Calculated properties

Q: What does DFT (r2SCAN) give for La<sub>2</sub>MnCuAs<sub>2</sub>O<sub>2</sub> [P-4m2]?
A: The electrons per atom (filled shells, O 2p) is 4.7 and the band centre from the Fermi level (filled shells, O 2p) is -3.85 eV.

Q: What does DFT (r2SCAN) give for Y<sub>3</sub>InO [I4/mmm]?
A: The magnetic moment is 0.14 μB per atom.

Q: What does DFT (r2SCAN) give for Mg<sub>2</sub>ZnN<sub>2</sub> [C2/m]?
A: The bulk over shear modulus is 2.22, the longitudinal sound speed is 6.74 km/s, the transverse sound speed is 3.58 km/s, the mean sound speed is 4.00 km/s, the Debye temperature is 503 K and the minimum lattice thermal conductivity is 1.4 W/(m K).

Q: What does DFT (r2SCAN) give for Y6As3P2Se [C2/m]?
A: The nearest neighbours (Y–As) is 2.84 Å, the nearest neighbours (Y–P) is 2.84 Å and the nearest neighbours (Y–Se) is 2.93 Å.

Task: estimate the DFT (r2SCAN) result for BaHg4F12 [Im-3m].
Answer: wavelength (dip in reflectance) 530 nm and reflectance (dip in reflectance) 0.0 %

Q: What does DFT (r2SCAN) give for Au2SbTe [R3m]?
A: The colour CIELAB (L*) is 90, the colour CIELAB (a*) is -1, the colour CIELAB (b*) is 2 and the colour CIELAB (C*) is 3.

Q: What does DFT (r2SCAN) give for Sc<sub>3</sub>Ag<sub>2</sub>Sn [Cmmm]?
A: The states at Fermi level with spin-orbit coupling is 0.80 per eV per atom.

Task: estimate the DFT (r2SCAN) result for Na<sub>2</sub>IrF<sub>6</sub> [P4<sub>2</sub>/mnm].
Answer: mean Bader charge (Na) 0.91 e, mean Bader charge (Ir) 2.18 e and mean Bader charge (F) -0.67 e

Task: estimate the DFT (r2SCAN) result for SmAu3Al7 [No. 167].
Answer: interband ε2 (0.5 eV) 21, interband ε2 (0.75 eV) 18, interband ε2 (1 eV) 28, interband ε2 (1.25 eV) 31, interband ε2 (1.5 eV) 29 and interband ε2 (2 eV) 32

Q: What does DFT (r2SCAN) give for Pd2In2O7 [Fd-3m]?
A: The shear modulus is 105 GPa, the Young's modulus is 271 GPa, the Poisson ratio is 0.29, the density is 7.49 g/cm³, the hydrostatic bulk modulus is 213 GPa and the universal anisotropy index is 0.02.

Q: What does r²SCAN+rVV10 give for CuZnSn2As4 [I-4]?
A: The unscreened plasma energy of free electrons is 3.57 eV, the least unscreened plasma energy over polarisations is 3.49 eV, the lowest plasmon is 15.56 eV, the sunlight absorbed by an opaque piece is 63 %, the daylight through a 10 nm film is 44 % and the width of hyperbolic range is 0.00 eV.

Task: estimate the r²SCAN+rVV10 result for Rb<sub>2</sub>BaUTe<sub>4</sub> [P2/m].
Answer: electron density of states mass 4.5 m_e, effective density of conduction states at 300 K 2.4e+20 per cm³, distance to the next conduction band of its spin 0.29 eV, hole mass 1.5 m_e, hole density of states mass 3.0 m_e and effective density of valence states at 300 K 1.3e+20 per cm³

Q: What does DFT (r2SCAN) give for CrRh4AgGa2 [P4/mmm]?
A: The volume is 14.0 Å³ per atom.

Q: What does DFT (r2SCAN) give for Fe<sub>5</sub>ZnAl<sub>2</sub> [I4/mmm]?
A: The nearest neighbours (Fe–Al) is 2.53 Å, the nearest neighbours (Fe–Fe) is 2.53 Å and the nearest neighbours (Fe–Zn) is 2.53 Å.

Q: What does hybrid DFT (HSE06) give for Tl2PdI2Cl4 [No. 12]?
A: The calculated least direct gap is 1.18 eV, the calculated band gap with spin-orbit coupling is 1.09 eV and the calculated least direct gap with spin-orbit coupling is 1.15 eV.

Q: What does DFT (r2SCAN) give for NaCm(SeO<sub>4</sub>)<sub>2</sub> [P-1]?
A: The mean Bader charge (Na) is 0.91 e, the mean Bader charge (Cm) is 2.29 e, the mean Bader charge (Se) is 2.98 e and the mean Bader charge (O) is -1.15 e.